{"compound": "La4OsRhFe2Si8", "space_group": "No. 8", "method": "r²SCAN", "density [g/cm³]": 6.611, "mean distance to the nearest neighbour [Å]": 2.553, "lattice constant a [Å]": 8.464, "lattice constant b [Å]": 8.186, "lattice constant c [Å]": 8.849, "β of the conventional cell [°]": 103.8}